First-principles data

## PtO2(NO2)(NO3) (P42/m), no spin
r2SCAN+rVV10 results
mass density: 4.06 g/cm³
E_coh per atom: 3.81 eV atom⁻¹